DFT results

Task: estimate the B1WC result for TlNbOBr4 in C2 (+1.6% biaxial strain parallel to (010)).
Answer: calculated Eg 1.98 eV

Q: What does LDA give for TaWMo2Si2Ge6 in Imm2?
A: The calculated Eg is 0.00 eV.

Task: estimate the MVS result for C2H6Se6 in P21/c (pressurized to 6 GPa).
Answer: calculated Eg 0.00 eV

Task: estimate the LMBJ result for Rb3RhH6 in Fm-3m.
Answer: calculated Eg 4.15 eV